Pd₅GeAs (P4/mmm) by r2SCAN meta-GGA => principal component of the electric field gradient at the germanium site -0.27 ×10²¹ V/m², EFG asymmetry parameter η at the Ge site 0.00, modulus of the germanium nuclear quadrupole coupling e²Qq/h 1.29 MHz, highest NQR transition frequency for Ge 0.216 MHz, principal component of the electric field gradient at the arsenic site 0.16 ×10²¹ V/m², EFG asymmetry parameter η at the As site 0.00